1. 4H-CSi, Zn-for-Si substitution (Zn(Si)), 4H, Si(h) site, neutral charge state, 2 unpaired electrons, defect concentration 1×10²⁰ cm⁻³, T = 300 K, RTA: HSE06 (partly with r2SCAN force constants) + T-matrix and Boltzmann transport (remark: the same calculation in r2SCAN missed its lab check; leaves out scattering by the defect's spin or reorientation; rough, as its electronic state depends on the k-points) frequency up to which the spectral thermal conductivity integrates to 50% of κ_lat 2.4 THz, phonon MFP Λ at κ_cum/κ_L = 50% 2300 nm